{"compound": "antiparallel bilayer of PtSe2 with its upper layer shifted 5/12 of the cell's long diagonal from AbC CbA stacking", "system": "at +4% biaxial strain, sites lettered from the bottom, anions in capitals, AbC AcB is at 1/3", "method": "r2SCAN+rVV10", "remark": "not checked against measurements", "energy measured from that of the AbC AcB stacking sequence [meV per unit cell]": 17.82, "interlayer distance between facing atomic planes [angstrom]": 2.908, "potential step ΔV (upper minus lower vacuum) [mV]": 55.3}
{"compound": "antiparallel bilayer of PtS2 on HfS2 midway between AbC AcB and AbC BaC stacking", "system": "sites lettered from the bottom, anions in capitals, strained to a common lattice", "method": "optB86b-vdW", "remark": "not checked against measurements; sensitive to the choice of valence shells", "energy measured from that of the AbC AcB stacking sequence [meV per unit cell]": 19.58, "interlayer distance between facing atomic planes [angstrom]": 3.068}
{"compound": "double-layer HfS2 with a 180° interlayer rotation and atomic planes stacked AbC CbA from bottom to top", "system": "at +2% biaxial strain, sites lettered from the bottom, anions in capitals", "method": "optB86b-vdW", "remark": "not checked against measurements; sensitive to the choice of valence shells", "energy measured from that of the AbC AcB stacking sequence [meV per unit cell]": 61.69, "interlayer distance between facing atomic planes [angstrom]": 3.516}
{"compound": "180°-twisted PtS2 bilayer shifted halfway from AbC AcB to AbC BaC stacking", "system": "at -2% biaxial strain, sites lettered from the bottom, anions in capitals", "method": "DFT-LDA", "remark": "not checked against measurements", "energy measured from that of the AbC AcB stacking sequence [meV per unit cell]": 27.30, "interlayer distance between facing atomic planes [angstrom]": 2.859}
{"compound": "double-layer ZrSe2 with a 180° interlayer rotation and atomic planes stacked AbC CbA from bottom to top", "system": "at -4% biaxial strain, sites lettered from the bottom, anions in capitals", "method": "r2SCAN+rVV10", "remark": "not checked against measurements", "energy measured from that of the AbC AcB stacking sequence [meV per unit cell]": 68.53, "interlayer distance between facing atomic planes [angstrom]": 3.654}
{"compound": "an antiparallel bilayer of SnS2 midway between AbC AcB and AbC BaC stacking", "system": "at -4% biaxial strain, sites lettered from the bottom, anions in capitals", "method": "optB86b-vdW", "remark": "not checked against measurements; sensitive to the choice of valence shells", "energy measured from that of the AbC AcB stacking sequence [meV per unit cell]": 14.31, "interlayer distance between facing atomic planes [angstrom]": 3.143}
{"compound": "antiparallel bilayer of PtSe2 on SnS2 with its upper layer shifted 5/6 of the cell's long diagonal from AbC CbA stacking", "system": "sites lettered from the bottom, anions in capitals, strained to a common lattice, AbC AcB is at 1/3", "method": "r2SCAN+rVV10", "remark": "not checked against measurements", "energy measured from that of the AbC AcB stacking sequence [meV per unit cell]": 55.36, "interlayer distance between facing atomic planes [angstrom]": 3.510, "potential step ΔV (upper minus lower vacuum) [mV]": -57.3}
{"compound": "double-layer HfSe2 with a 180° interlayer rotation and atomic planes stacked AbC CbA from bottom to top", "system": "at +2% biaxial strain, sites lettered from the bottom, anions in capitals", "method": "rev-vdW-DF2", "remark": "not checked against measurements; sensitive to the choice of valence shells", "energy measured from that of the AbC AcB stacking sequence [meV per unit cell]": 68.45, "interlayer distance between facing atomic planes [angstrom]": 3.639}
{"compound": "antiparallel bilayer of PtSe2 on HfSe2 in AbC CbA stacking", "system": "sites lettered from the bottom, anions in capitals, strained to a common lattice", "method": "HSE06-D3(BJ) on r2SCAN+rVV10 geometries", "remark": "not checked against measurements; sensitive to the layer spacing, which this method didn't relax", "energy measured from that of the AbC AcB stacking sequence [meV per unit cell]": 147.58}
{"compound": "an antiparallel bilayer of SnSe2 in AbC CbA stacking", "system": "at -2% biaxial strain, sites lettered from the bottom, anions in capitals", "method": "r2SCAN+rVV10", "remark": "not checked against measurements", "energy measured from that of the AbC AcB stacking sequence [meV per unit cell]": 78.89, "interlayer distance between facing atomic planes [angstrom]": 3.882}
{"compound": "antiparallel bilayer of SnS2 on HfS2 in AbC CbA stacking", "system": "sites lettered from the bottom, anions in capitals, strained to a common lattice", "method": "optB86b-vdW", "remark": "not checked against measurements; sensitive to the choice of valence shells", "energy measured from that of the AbC AcB stacking sequence [meV per unit cell]": 73.06, "interlayer distance between facing atomic planes [angstrom]": 3.566}
{"compound": "antiparallel PtSe2/ZrS2 heterobilayer with AbC BaC stacking (PtSe2 on top)", "system": "sites lettered from the bottom, anions in capitals, strained to a common lattice", "method": "HSE06-D3(BJ) on r2SCAN+rVV10 geometries", "remark": "not checked against measurements; sensitive to the layer spacing, which this method didn't relax", "energy measured from that of the AbC AcB stacking sequence [meV per unit cell]": 18.28}